Q: What does DFT (LDA) give for a Sn atom occupying an As lattice site in ordered In0.5Al0.5P0.75As0.25 (space group Fmm2) (site fraction 1/4) (remark: doubtful)?
A: The net spin moment of the cell is 0.244 μB and the largest spin moment on one atom is 0.082 μB.

Task: estimate the WC result for a Pd atom occupying a Co lattice site (site 2 of 2) in RhCo2Ni3Al6 (space group Amm2) (site fraction 1/4) (remark: doubtful).
Answer: net spin moment of the cell 1.245 μB

Task: estimate the DFT (r2SCAN) result for a Cl atom occupying a Si lattice site (site 1 of 2) in iron disilicide (FeSi2) (space group Cmce) (site fraction 1/16).
Answer: net spin moment of the cell 1 μB and largest spin moment on one atom 0.684 μB

Q: What does r2SCAN+rVV10 give for a Ga atom occupying a Sn lattice site in Pb2SnBr6 (space group R-3m) (site fraction 1/4)?
A: The net spin moment of the cell is 1 μB and the largest spin moment on one atom is 0.360 μB.